Calculated properties

## cubic Mg6WO8 (Fm-3m, cubic)
r²SCAN-L results
volume: 10.1 Å3/atom

## Co3Sn2Sb (P4/mmm)
r2SCAN results
magnetic moment: 0.58 μB/atom

## orthorhombic Ga4CO4 (Cmc21, orthorhombic)
SevenNet-l3i5 (machine-learned potential) results
bulk modulus B: 104 GPa

## rutile vanadium dioxide, uniaxial [110] strain of -1.5%
MN15-L results
magnetic moment: 0.33 μB/atom

## hexagonal FeN3O3Br (P63mc, hexagonal), under 2 GPa
r²SCAN+D3(BJ) results
volume: 15.5 Å3/atom

## trigonal MgCu3S3Te (P3m1, trigonal)
PBEsol results
volume: 19.9 Å3/atom

## Hf2TaWS8 (P3m1)
rVV10 results
remark: without LO-TO splitting
highest-frequency Γ mode without LO–TO splitting: 343 1/cm

## tetragonal FeCo3Al2 (P4/mmm, tetragonal), uniaxial [001] strain of +0.5%
PBEsol results
remark: doubtful
spin polarisation in the vicinity of the Fermi level: 19.63 %

## MnNiAl2 (P4/mmm)
HSE06 results
density of states N(E) averaged over approximately E_F ± 0.2 eV: 0.276 states/eV per atom
spin polarisation in the vicinity of the Fermi level: -19.42 %
maximum site-projected spin moment: 3.826 μB

## trigonal CaSnTeO6 (P312, trigonal), uniaxial [1-100] strain of +1%
r2SCAN results
computed band gap: 3.36 eV

## tetragonal Pt2Zr2O (P4/mmm, tetragonal)
HSE06 results
remark: doubtful: it includes the strain energy of another functional's geometry
ΔE_f: -1.27 eV atom⁻¹

## triclinic C18H10F3NO6S4 (P-1, triclinic), under 1 GPa
optPBE-vdW results
electron effective mass m*: 6.63 m_0